Crystal, Symmetry, Case, Theory, Density of states N(E) averaged over approximately E_F ± 0.4 eV [states/eV per atom]
Mo2AlC, R3m, "Ta substituting for Mo (site 2 of 2), 1 in 14", rev-vdW-DF2, 0.581